At the SevenNet-0 (machine-learned potential) level, the (11-20) surface of InAlSb2 (R3m) (6.7 Å film) shows a surface energy of 0.4 J/m². At the PET-OMat-S (machine-learned potential) level, LaCo2Ni2Zn (Ama2) shows a formation energy of -0.2 eV per atom.